DFT results

rev-vdW-DF2 run on the reaction N2H4* + I* → NH2NH* + HI* on Mo(321) precovered with 5.4 I per nm², 1.11 nm² cell (remark: the layer rearranges into a higher form than its reference, and a lower one may exist) finished: length of the breaking N-H bond in the transition state = 1.58 Å, H-I bond length in the transition state (forming bond) = 1.75 Å, ν‡ (magnitude of the imaginary frequency, fixed slab) = 332 cm-1, q_Bader(ads) at the TS = -0.49 e, ZPE correction to the forward barrier = -0.19 eV